Compound & Symmetry & Method & Net moment [μB/atom] \\
\hline
Sc4O3 & Cmmm & DFT-PBEsol & 0.00 \\
tetragonal N3Ti & No. 129 & DFT-r2SCAN & 0.00 \\
AuCu3-type lanthanum tristannide & - & DFT-r2SCAN & 0.00 \\
Y2ScCu15 & P6/mmm & DFT-r2SCAN & 0.00 \\